## In₄CO₄ (space group Cmc2₁)
TPSS results
average electron effective mass: 0.16 m_0

## Ga₂Nb₃ (space group P4/mbm), using the Hf₃Ga₂ cell parameters
DFT (r2SCAN) results
average DOS within approximately ±0.2 eV of the Fermi level: 0.455 states/eV per atom